Simulation summary

Formula  Space group  Case  measured  Theory  Remark  Result
Pb4S2SeTe  #47  -  -  r2SCAN meta-GGA  doubtful  harmonic mean of the directional hole effective masses 0.118 m_e
MgZnO2  R-3m  -4.5% biaxial strain in the (0001) plane  -  GGA-PBEsol  -  strain component in the direction normal to (0001) 2.858 %
InAl2BAs4  P3m1  -  -  r2SCAN meta-GGA  -  ΔHf -0.2 eV atom⁻¹
cubic titanium dioxide  #225  -  TiO2 (tetragonal): density 4.26 g/cm³ (colourless tetragonal form)  GGA-PBEsol  -  crystallographic density Dx 4.849 g/cm^3; average distance from each atom to its closest neighbor 2.071 Å; lattice parameter along the a axis 4.782 Å; mean bond length between the Ti site and its 8 nearest neighbours 2.071 Å
Ga4TeSe3  #156  +1.5% strain applied along the [11-20] axis  -  rVV10  -  minimum optical phonon frequency ω_min at the Γ point (imaginary modes negative) 15.36 cm^-1
Ni2Cu3Al3  #187  using the Pt2Cu3Al3 cell parameters  -  DFT-LDA  -  average DOS within approximately ±0.2 eV of the Fermi level 0.527 states/eV per atom
In6AlGaS8  #38  ε_biax = +2.4% in the (010) plane, all other strains zero  -  r2SCAN meta-GGA  -  E(ε) − E(0) 5.919 meV per atom; average of the two in-plane principal stresses (tension taken as positive) 1.518 GPa
YSc2InAs4  #139  -  -  HSE06 hybrid DFT  -  calculated energy gap 0.0 eV